Calculated properties

| Compound | Space group | Theory | Result |
|---|---|---|---|
| La2Ir3Pd2B4 | Fmmm | r2SCAN meta-GGA | C11 380 GPa; C12 124 GPa; C13 117 GPa; C22 235 GPa; C23 171 GPa; C33 282 GPa |
| V32N3 | P2/m | r2SCAN meta-GGA | 3d-projected electron count per V site in the occupied bands 3.9; V 3d-band center vs. EF (occupied states) -1.41 eV; 2p-projected electron count per N site in the occupied bands 4.1; N 2p-band center vs. EF (occupied states) -6.00 eV |
| Y2ZnIn3 | Pmm2 | r2SCAN meta-GGA | CIELAB lightness L* 79; redness (a*) -2; b* 1; CIE 1976 a,b chroma 3 |
| LiSrN | Pnma | r2SCAN meta-GGA | ⟨V_Bader⟩(Li) 3.5 Å3; ⟨V_Bader⟩(Sr) 20.6 Å3; ⟨V_Bader⟩(N) 25.5 Å3 |